compound & space group & system & functional & remark & substitutional energy [eV] \\
\hline
monoclinic PbTi$_{3}$O$_{7}$ & P2$_{1}$/m & Zr$_{\mathrm{Ti}}$ (site 3 of 3), 1/12 substitution & HSE06 & doubtful: it includes the strain energy of another functional's geometry & -0.68 \\
NiAs-type magnesium telluride & P6$_{3}$/mmc & substitutional vanadium on the Mg site, 1/36 substitution & HSE06 & - & -0.04 \\
CaAsSe3 & P1 & Si substituting for As (site 1 of 2), 1 in 6 & LDA & doubtful: it includes the strain energy of another functional's geometry & 0.43 \\
cubic SiC$_{2}$N$_{4}$ & Pn$\bar{3}$m & Rh$_{\mathrm{Si}}$, 1/8 substitution & r²SCAN & - & 8.38 \\